Computed values

| Crystal | Space group | Case | Functional | Remark | Result |
|---|---|---|---|---|---|
| Pb₄AlLi₃La₂ | P4̄m2 | - | PBEsol+D3 | - | density of states within about 0.2 eV of the Fermi level 0.144 states/eV per atom |
| FeSi | Pm3̄m | - | DFT-PBEsol | - | density of states within about 0.2 eV of the Fermi level 0.353 states/eV per atom |
| AgPt₂Mg₄ | R3̄m | ε_biax = -2.4% in the (0001) plane, all other strains zero | DFT-r2SCAN | - | density of states within about 0.2 eV of the Fermi level 0.340 states/eV per atom; mean in-plane stress, positive in tension -5.881 GPa |
| NiSi₂ | C2/m | - | MS-B86bl | - | density of states within about 0.2 eV of the Fermi level 0.291 states/eV per atom |
| CSi₇ | P4̄m2 | - | DFT (LDA) | - | density of states within about 0.2 eV of the Fermi level 0.046 states/eV per atom |
| ZnCo₂Gd₃ | P4/mmm | - | HISS | - | density of states within about 0.2 eV of the Fermi level 0.556 states/eV per atom; spin polarisation near the Fermi level -3.98 %; largest spin moment on one atom 6.988 μB |
| Pt2FeNi | Imm2 | - | HSEsol | - | density of states within about 0.2 eV of the Fermi level 0.308 states/eV per atom; spin polarisation near the Fermi level -18.32 %; largest spin moment on one atom 3.533 μB |
| Al₂Ir₃Mn | P4/mmm | - | DFT-r2SCAN | not the ground state | density of states within about 0.2 eV of the Fermi level 0.242 states/eV per atom; spin polarisation near the Fermi level 54.48 %; largest spin moment on one atom 3.913 μB |
| Pt₄Mg₂B | Cmmm | ε_biax = -3% in the (001) plane, all other strains zero | DFT-HSE06 | doubtful: differences from other cells or methods may come from unequal k-meshes, smearings or other settings | density of states within about 0.2 eV of the Fermi level 0.215 states/eV per atom |
| Sn₂GePb | P6̄m2 | - | DFT-HSE06 | - | density of states within about 0.2 eV of the Fermi level 0.078 states/eV per atom |
| Ta2GaC | R-3m | - | vdW-DF3-opt1 | - | density of states within about 0.2 eV of the Fermi level 0.442 states/eV per atom; mean Fermi velocity 5.173 10⁵ m/s |
| TaPt₂Te₆ | C2/m | in the Zr₂TaTe₆ lattice | DFT (LDA) | - | density of states within about 0.2 eV of the Fermi level 0.592 states/eV per atom |